Calculated properties

compound, symmetry, theory, remark, highest phonon wavenumber at q = 0 (without LO–TO splitting) [1/cm]
triclinic Ga₃AlGeTe₄, No. 1, r2SCANh, without LO-TO splitting, 353
orthorhombic Ti₃Po₂O₁₀, No. 60, hybrid DFT (HSE06), without LO-TO splitting, 874
Ba6Sr4Mg2Ga2OsTa2W3O30, P3m1, r2SCAN+U, without LO-TO splitting, 862
orthorhombic ordered Sn₀.₅Ge₀.₅S, No. 26, r2SCANh, without LO-TO splitting, 329
monoclinic NaNbO₂F₂, No. 4, r2SCANh, without LO-TO splitting, 936
ScAl7P8, P-4m2, r2SCANh, without LO-TO splitting, 493
V2Mo2O11, P1, r2SCAN+U, without LO-TO splitting, 1022
tetragonal NpWO₆, No. 129, r2SCAN+U, without LO-TO splitting, 996
rhombohedral TlLaO₂, No. 166, r2SCANh, without LO-TO splitting, 422
HfTi3O8, P2, hybrid DFT (HSE06), without LO-TO splitting, 829
tetragonal ordered ZnSn₀.₅Ge₀.₅N₂, No. 82, r2SCANh, without LO-TO splitting, 740
orthorhombic InSi₂P, No. 29, r2SCAN+rVV10, without LO-TO splitting, 498